DFT results

1. methylated amorphous SiO2 (a model of SiOCH), with 2.8 Si-CH3 and 1.4 OH per nm², reaction [C4H7O2]* + Ru(EtCp)2 → EtCp* + [C4H7O2]Ru(EtCp) (Ru(EtCp)2 = bis(ethylcyclopentadienyl)ruthenium) at a full inhibitor layer of butanoic acid (bound by nPrCOOH + OH* → C4H7O2* + H2O; 0.7 per nm²), 1.45 nm² cell, gas at 10 Pa: transition-state theory on ωB97M-V//r²SCAN+rVV10 (remark: not checked against measurements; a higher saddle may lie on the way; from a constrained structure, not a true saddle; one patch of a glass that a learned potential made; the slab may have a lower form; with estimated vibrations) log10 of the net turnover frequency in s⁻¹ at 150 °C, neglecting competing reactions -31.8, log10 of the net turnover frequency in s⁻¹ at 250 °C, neglecting competing reactions -25.2, log10 of the net turnover frequency in s⁻¹ at 350 °C, neglecting competing reactions -21.1